AgCl8Li2U in P-1 by r2SCAN+U → chlorine 3p band centre (filled states only, valence band top at zero) -2.68 eV
Hg2PbRb2Se4 in C2/m by r2SCAN+rVV10 → mercury 5d band centre (filled states only, valence band top at zero) -6.76 eV, Se 4p orbital occupancy per atom 4.9, selenium 4p band centre (filled states only, valence band top at zero) -1.87 eV
Cs2MnSe4Si in Fddd by r2SCAN+rVV10 → selenium 4p band centre (filled states only, valence band top at zero) -2.25 eV
Cs3SbSe4 in Pnma by r2SCAN+rVV10 → selenium 4p band centre (filled states only, valence band top at zero) -1.01 eV
Ag2GaInTe4 in I-42m by r2SCAN+rVV10 → gallium 4s band centre (filled states only, valence band top at zero) -7.42 eV, Ga 4p orbital occupancy per atom 1.9, Te 5s orbital occupancy per atom 1.7, tellurium 5s band centre (filled states only, valence band top at zero) -11.50 eV, Te 5p orbital occupancy per atom 4.5, tellurium 5p band centre (filled states only, valence band top at zero) -2.85 eV
RbPbBr3 in Pnma by r2SCAN+rVV10 → bromine 4p band centre (filled states only, valence band top at zero) -1.61 eV
Tl3PrNd2Se6 in C2/m by r2SCAN+rVV10 → selenium 4p band centre (filled states only, valence band top at zero) -2.46 eV
InSe8V4 in F-43m by r²SCAN → selenium 4p band centre (filled states only, valence band top at zero) -3.10 eV
CsCu3Gd2S5 in Cmcm by r²SCAN → copper 3d band centre (filled states only, valence band top at zero) -1.88 eV, S 3p orbital occupancy per atom 4.9, sulfur 3p band centre (filled states only, valence band top at zero) -3.24 eV
Br6In2K3Na in C2/m by r2SCAN+rVV10 → bromine 4p band centre (filled states only, valence band top at zero) -2.18 eV
AgBiCaTe3 in P21/m by r2SCAN+rVV10 → tellurium 5s band centre (filled states only, valence band top at zero) -10.84 eV, Te 5p orbital occupancy per atom 4.8, tellurium 5p band centre (filled states only, valence band top at zero) -2.32 eV
CsCu3Er2S5 in Cmcm by r²SCAN → sulfur 3p band centre (filled states only, valence band top at zero) -3.43 eV